r2SCAN+rVV10 with HSE06 band edges run on ordered Mg0.5Zn0.5Se (P-4m2), point defect Sb(Mg), alloy with an ordered atomic arrangement (remark: such peaks were too low in GaN) finished: luminescence peak if a centre of charge 0 captures a hole radiatively = 1.32 eV